We ran DFT (PBE) on monoclinic Ba4ScNbSe8 (C2/m) and found that its mean distance between the Ba site and its first-shell neighbors is 3.478 Å.
When LaSc2S4Br (P4/mmm) (+1.5% shear strain between [001] and [100]) is calculated with DFT (PBEsol), the average distance from each atom to its closest neighbor is 2.555 Å, the minimum first-shell coordination distance d_min of Br is 2.581 Å and the maximum first-shell bond length around bromine is 2.581 Å.